Simulation summary

When O at the coincidence interface of W(001) with TiN(001) (one solute atom per 0.80 nm², matched at 8:9 surface cells, rotated by 45°, TiN strained by -0.2% and -0.2%) is calculated with DFT (r2SCAN) (remark: this method missed its lab check; an idealized interface, with no sites tried inside the TiN), the change in ideal work of separation per segregant atom, Rice-Wang thermodynamic model, segregant on the W fracture surface (negative if embrittling) is -1.45 eV and the ΔW_sep (solute on the W fracture surface) is -0.29 J/m².
We ran DFT (r2SCAN) on a Mg-on-Hf substitution complexed with a N-on-O substitution (Mg_{Hf}–N_{O}) in baddeleyite-type HfO₂ (global-minimum configuration found for each charge state) (remark: the supercell may bias an open shell's anisotropy; not checked against measurements) and found that its slope of the defect formation energy versus biaxial strain in the (001) plane (tensile positive) for charge state 0 is -7 meV/% and its ∂E_form/∂ε for [100] uniaxial loading with free lateral relaxation, tensile strain positive, charge 0 is -46 meV/%.
We ran DFT (r2SCAN) on an In atom (bonded to 4 O; to 6 O without the defect; 2.55 Å from the defect) at an O vacancy holding one H (charge -1; as H on metal; the missing O was bonded to 3 In and 1 Ga; nearest metals In at 1.6 Å, In at 1.7 Å, In at 2.5 Å, In at 3.3 Å and In at 3.4 Å) in amorphous In-Ga-Zn oxide (In:Ga:Zn = 4:1:1) (remark: such values missed their lab check, which had only other elements; a learned potential made the glass; it may ionize in a larger cell; metals trap two of the electrons, and in HSE06 such forms are almost never as stable as charge +1) and found that its C_Q(¹¹⁵In) is 224 MHz and its EFG tensor asymmetry is 0.69.
We ran RPA+rSE@PBEsol//r²SCAN+rVV10 on HNMe2 adsorbed on bare α-Al2O3(0001) (molecular adsorbate, areal density 0.73 nm⁻²) and found that its Ead (negative values indicate attraction to the surface) is -2.17 eV.
When Ir (Fm-3m) (in shear on (001) along [100], other stresses relaxed) is calculated with DFT (r2SCAN) (remark: not checked against measurements; approximate; only a few wavevectors were tested), the ideal strength (true stress, limited by phonon instability) is 25.7 GPa and the engineering shear strain γ at first instability is 11.6 %.
We ran r²SCAN ΔSCF on a Ga atom (with a share of the trapped electrons; neighbours O at 1.93, 1.94 and 2.00 Å; nearest metal In at 2.63 Å; 1.86 Å from the defect) at an O vacancy (charge 0; the missing O was bonded to 1 In and 2 Ga; nearest metals Ga at 1.9 Å, In at 2.2 Å, Ga at 3.0 Å, In at 3.0 Å and Zn at 3.5 Å) in amorphous InGaZnO₄ (remark: not checked against measurements; a learned potential made the glass; includes a lasting rearrangement of the glass) and found that its Ga 2p chemical shift in binding energy, referenced to the average of all Ga sites in the defect-free film is -0.15 eV.
We ran DFT (r2SCAN) on an O atom (bonded to 3 In; 3.49 Å from the defect) at interstitial H (charge -1; as a hydroxyl; nearest metals In at 2.5 Å, Zn at 2.5 Å, In at 2.9 Å, Zn at 3.0 Å and In at 3.2 Å) in amorphous In-Ga-Zn oxide (In:Ga:Zn = 2:2:1) (remark: not checked against measurements; a learned potential made the glass; metals trap two of the electrons, and in HSE06 such forms are almost never as stable as charge +1; includes a lasting rearrangement of the glass; without the cell's charged background, about 0.2 eV higher per unit of positive charge; with the core hole its sign may differ) and found that its O 1s binding energy shift in the initial-state approximation, relative to the O mean in the pristine film is -0.34 eV and its initial-state oxygen 1s core-electron binding energy minus that of the same atom without the defect is -0.23 eV.
We ran HSE06 on r²SCAN geometries on an O atom (neighbours Ga at 1.86 Å (which has 3 O), Ga at 1.88 Å (4 O), Ga at 1.90 Å (5 O); 2.98 Å from the defect) at an O vacancy (charge +1; the missing O was bonded to 4 Ga; nearest metals Ga at 1.8 Å, Ga at 2.2 Å, Ga at 2.2 Å, Ga at 2.3 Å and Ga at 3.4 Å) in amorphous Ga₂O₃ (remark: a learned potential made the glass; this form is never the stable one in HSE06) and found that its local s spin magnetization inside the PAW sphere is 0.005 electrons and its p-orbital spin population in the atom's PAW sphere is 0.053 electrons.
We ran r²SCAN-D4//ωB97X-D3(BJ) on gaseous GeMe3Cl (name: chlorotrimethylgermane) (remark: not checked against measurements; the ion is at best metastable; a dipole-bound anion wouldn't show in this basis) and found that its adiabatic electron affinity (optimised anion fragmented but still loosely held together) is -0.36 eV.
We ran RPBE-D3//r²SCAN+rVV10 on NF₃ adsorbate on Si–CH₃-functionalized α-cristobalite SiO₂(101) (Si–CH₃: 4.9 nm⁻²) (coverage 0.61 per nm², reacted: split into CH3NF2 (with CH3 from the surface, unbound) and F (on Si), 1 F-N bond opened) (remark: not checked against measurements; other products may be lower) and found that its reactive adsorption energy relative to the gas-phase molecule (negative = exothermic) is -3.14 eV.
We ran harmonic transition-state theory on optB88-vdW//rev-vdW-DF2 on the reaction Rh(CH3)Cl2* → RhCl2* + CH3* on Al/Rh-terminated RhAl(110) (remark: the same calculation in rev-vdW-DF2 missed its lab check on barriers) and found that its log10 kf(200 °C) in s⁻¹ is 5.4, its log10 kf(300 °C) in s⁻¹ is 6.6, its log10 kf(400 °C) in s⁻¹ is 7.5 and its log10 of the site-normalized backward rate constant in s⁻¹ at unit coverages, 300 °C is 4.8.
We ran r²SCAN+SOC on Ni₂ZrSi₂ (I4/mmm) (relaxed using the r2SCAN functional) and found that its ρλ along the a axis at constant λ is 11.7 ×10⁻¹⁶ Ω m², its ρ₀λ product along c (constant mean free path approximation) is 7.25 ×10⁻¹⁶ Ω m² and its resistivity-mean free path product ρλ in the constant-λ approximation (from the orientationally averaged conductivity) is 9.71 ×10⁻¹⁶ Ω m².
When substrate-free 1L 2H-MoTe₂ containing an intralayer C interstitial is calculated with r²SCAN+rVV10 (remark: not checked against measurements), the binding energy of the free neutral atom to the sheet (positive if bound) is 4.98 eV.
We ran rev-vdW-DF2 on the reaction OBO* → BO* + O* on Mo(110) and found that its length of the breaking O-B bond in the transition state is 1.81 Å, its TS imaginary mode frequency with a frozen slab (absolute value) is 366 cm⁻¹, its total net Bader charge of the adsorbed species in the TS geometry is -1.63 e and its E_ZPE(TS) − E_ZPE(IS) is -0.04 eV.
We ran DFT (r2SCAN) on a regular O atom near the interface of amorphous HfO2 on amorphous InGaZn4O7 (0.2 Å into the amorphous HfO2 from interface 1, total charge +1, reaction: O-H → H on another O, sought towards the channel's middle) (remark: one path at one site in one model; only H's modes are counted; not checked against measurements) and found that its vibrational zero-point term in the forward activation barrier for ¹H is -0.140 eV, its zero-point energy contribution to the forward reaction barrier for deuterium is -0.099 eV, its zero-point shift of the backward barrier, protium is -0.148 eV, its ZPVE correction to the reverse reaction barrier with D is -0.105 eV, its zero-point vibrational energy (ZPVE) correction to the energy of reaction, with H is 0.008 eV and its ZPE(final state) − ZPE(initial state), D isotope is 0.006 eV.
We ran ωB97M-V//PBE0-D3(BJ) on the gas-phase reaction Te(NEt2)2 + H2O → Te(NEt2)(OH) + HNEt2 (remark: not checked against measurements; the barrier from the reactants' complex may be much higher) and found that its single-step enthalpy barrier at 298 K from separated reactants is 32.9 kJ mol⁻¹, its one-step Gibbs activation energy at 298 K and 1 bar with respect to the free reactants is 80 kJ mol⁻¹, its one-step Gibbs activation energy at 500 K and 1 bar with respect to the free reactants is 112 kJ mol⁻¹ and its one-step Gibbs activation energy at 700 K and 1 bar with respect to the free reactants is 144 kJ mol⁻¹.